Computed values

[r²SCAN] MgAuGa (F4̄3m, no. 216): gold 5d density of states at the Fermi energy per eV per gold atom = 0.078, gallium 4s density of states at the Fermi energy per eV per gallium atom = 0.073, gallium 4p density of states at the Fermi energy per eV per gallium atom = 0.72